## hexagonal Ga3CuSr2 [P-6m2, No. 187]
MS-PBEl results
enthalpy of formation: -0.37 eV atom⁻¹

## monoclinic PdNi2Ti2 [C2/m, No. 12]
PET-OMat-S (machine-learned potential) results
enthalpy of formation: -0.42 eV atom⁻¹

## Sr2PdGa3 [P-6m2]
PET-OMat-S (machine-learned potential) results
enthalpy of formation: -0.57 eV atom⁻¹

## orthorhombic RuV2TiN2 [Imm2, No. 44]
MS-PBEl results
remark: doubtful: it includes the strain energy of another functional's geometry
enthalpy of formation: -0.69 eV atom⁻¹

## cubic PtNi3N [Pm-3m, No. 221]
r2SCAN results
remark: doubtful
enthalpy of formation: -0.03 eV atom⁻¹

## rhombohedral V3ScO6 [R3, No. 146]
SOGGA results
enthalpy of formation: -2.57 eV atom⁻¹

## A15 PtNb3
LAK results
remark: doubtful: it includes the strain energy of another functional's geometry
enthalpy of formation: -0.47 eV atom⁻¹

## tetragonal CdZnS2 [I-42d, No. 122]
optPBE-vdW results
enthalpy of formation: -0.83 eV atom⁻¹

## tetragonal Al5Cu2Ru3 [P4/mmm, No. 123]
rSCAN results
enthalpy of formation: -0.56 eV atom⁻¹

## hexagonal NbWTa2P4 [P-6m2, No. 187]
PBEsol results
enthalpy of formation: -0.92 eV atom⁻¹

## orthorhombic InCu2Sr2 [Immm, No. 71]
r2SCAN results
enthalpy of formation: -0.22 eV atom⁻¹

## hexagonal CuBiO2 [P63/mmc, No. 194]
PBEsol results
enthalpy of formation: -0.84 eV atom⁻¹

## CaIrCu [Imma]
HSE06 results
remark: doubtful: it includes the strain energy of another functional's geometry
enthalpy of formation: -0.30 eV atom⁻¹

## Sr4AlGa3O10 [Fmm2]
r2SCAN+rVV10 results
enthalpy of formation: -2.77 eV atom⁻¹

## orthorhombic Nb2WMoS4Se4 [Pmm2, No. 25]
HSE06+D3(BJ) results
enthalpy of formation: -0.99 eV atom⁻¹

## PbNb2O6 [C2/m]
SOGGA results
enthalpy of formation: -2.40 eV atom⁻¹

## Si2C3 [I-4m2]
TM results
enthalpy of formation: 0.01 eV atom⁻¹

## triclinic Al2Au2S2TeSe [P1, No. 1]
PBEsol results
enthalpy of formation: -0.51 eV atom⁻¹

## Ti4GaGe [P4/mmm]
HSE06 results
remark: doubtful: it includes the strain energy of another functional's geometry
enthalpy of formation: -0.46 eV atom⁻¹

## tetragonal ZnLi2GeTe4 [I-42m, No. 121]
PBEsol+D3(BJ) results
remark: doubtful: it includes the strain energy of another functional's geometry
enthalpy of formation: -0.38 eV atom⁻¹

## tetragonal CuPdTi [I4mm, No. 107]
PET-MAD-S 1.6 (machine-learned potential) results
enthalpy of formation: -0.43 eV atom⁻¹

## tetragonal Au2MoZr3 [P4/mmm, No. 123]
r2SCAN results
enthalpy of formation: -0.42 eV atom⁻¹

## rhombohedral ZrTeHCl [R3m, No. 160]
RPA@r2SCAN results
enthalpy of formation: -1.20 eV atom⁻¹

## Mo2CuAl9 [P312]
PBEsol results
enthalpy of formation: -0.17 eV atom⁻¹